Calculated properties

We ran HSE06 (relaxed in HSE06) on a-InGaZnO (In:Ga:Zn = 2:2:1) with one O atom replaced by F (O site originally coordinated by two Ga at 1.83 and 1.87 Å and one In at 2.19 Å) (remark: a learned potential made the glass; not checked against measurements; one site in one model) and found that its transition level below conduction band (+1/-1) is -0.54 eV.
We ran HSE06 (relaxed in HSE06) on N on O's site in amorphous InGaZnO4 (at an O site originally bonded to Ga at 1.86 Å, In at 2.17 Å, Zn at 2.18 Å, Zn at 2.19 Å) (remark: a learned potential made the glass; not checked against measurements, and a related check on crystals missed; the RPA puts such levels lower in energy; one site in one model) and found that its transition level below conduction band (+1/-1) is 0.58 eV.
We ran HSE06 hybrid DFT on interstitial H in amorphous In-Ga oxide (In:Ga = 2:1) (180-atom sample no. 1) (remark: a learned potential made the glass; not checked against measurements; the RPA puts such levels lower in energy) and found that its transition level below conduction band (+1/-1, between each charge's most stable site, counting only the hydride at -1) is -1.22 eV and its transition level below conduction band (+1/-1, between each charge's most stable site) is -0.78 eV.
When a-InGaZnO (In:Ga:Zn = 2:1:2) with one O atom replaced by F (site-averaged) is calculated with DD-PBE0 (remark: a learned potential made the glass; not checked against measurements; some sites trap no further electrons; some of its traps are shallow in r2SCAN, and may ionise in a larger cell), the transition level below conduction band (+1/-1) is -0.58 eV.
When interstitial O in amorphous In-Ga oxide (In:Ga = 1:1) (at a site where it rests at charge 0 as a peroxide ion, with O bonded to Ga at 1.96 Å, Ga at 2.01 Å, and O bonded to Ga at 1.89 Å) is calculated with r2SCAN meta-GGA (remark: a learned potential made the glass; not checked against measurements, and a related check on crystals missed; the RPA puts such levels lower in energy; one site in one model), the transition level below conduction band (0/-2) is 0.80 eV.
We ran HSE06 hybrid DFT on amorphous gallium zinc oxide (Ga:Zn = 5:1 in atomic ratio) with interstitial oxygen (at the position where it settles into a peroxide moiety at charge 0, one O bridging Ga atoms at 2.06 and 2.07 Å, the other bridging Ga atoms at 1.93 and 2.06 Å) (remark: a learned potential made the glass; not checked against measurements, and a related check on crystals missed; the RPA puts such levels lower in energy; one site in one model) and found that its transition level below conduction band (0/-2) is 1.64 eV.
We ran HSE06 hybrid DFT on fluorine substituting for oxygen in amorphous indium gallium oxide with In:Ga = 1:2 (O site with d(O–Ga) = 1.83 Å and d(O–In) = 2.06, 2.15 Å in the defect-free cell) (remark: a learned potential made the glass; not checked against measurements; one site in one model) and found that its transition level below conduction band (+1/-1) is -0.03 eV.
We ran HSE06 (relaxed in HSE06) on amorphous Ga-Zn-O (Ga:Zn = 1:1) containing one interstitial O2 molecule (void-adjacent site where it sits as triplet O2 in charge state 0, neither O bonded to a metal) (remark: a learned potential made the glass; not checked against measurements, and a related check on crystals missed; one site in one model) and found that its transition level below conduction band (0/-2) is 0.79 eV, its transition level below conduction band (0/-1) is 0.87 eV and its transition level below conduction band (-1/-2) is 0.71 eV.
We ran HISS on an O2 molecule at an interstitial site in amorphous InGaZnO with an In:Ga:Zn ratio of 1:1:2 (void-adjacent site where it sits as triplet O2 in charge state 0, neither O bonded to a metal) (remark: a learned potential made the glass; not checked against measurements, and a related check on crystals missed; one site in one model) and found that its transition level below conduction band (0/-2) is 1.01 eV, its transition level below conduction band (0/-1) is 1.49 eV and its transition level below conduction band (-1/-2) is 0.54 eV.
When oxygen vacancy in amorphous indium–gallium–zinc oxide (In:Ga:Zn atomic ratio 4:1:1) (average over 3 sites, each O site surrounded by 3 In + 1 Zn) is calculated with HSE06 hybrid DFT (remark: a learned potential made the glass; not checked against measurements; the RPA puts such levels lower in energy; leaves out sites that trap nothing; some of its traps are shallow in r2SCAN, and may ionise in a larger cell), the transition level below conduction band (+2/0, after any downhill hop at each charge) is -0.81 eV.
We ran HSE06 hybrid DFT on an O2 molecule at an interstitial site in amorphous InGaZnO with an In:Ga:Zn ratio of 3:2:1 (void-adjacent site where it sits as triplet O2 in charge state 0, neither O bonded to a metal) (remark: a learned potential made the glass; not checked against measurements, and a related check on crystals missed; one site in one model) and found that its transition level below conduction band (0/-2) is 0.51 eV, its transition level below conduction band (0/-1) is 0.61 eV and its transition level below conduction band (-1/-2) is 0.42 eV.
When a defect of charge +2 consisting of holes self-trapped as a peroxide in non-crystalline In2O3 (on atoms within a few Å of an O site at the VBM, initial O–In bond lengths 2.14, 2.21, 2.31 and 2.31 Å) is calculated with r2SCAN meta-GGA (remark: a learned potential made the glass; not checked against measurements, and a related check on crystals missed; one site in one model; the holes would rather be in the valence band), the transition level below conduction band (+2/0) is 0.96 eV and the transition level above valence band (+2/0) is -0.01 eV.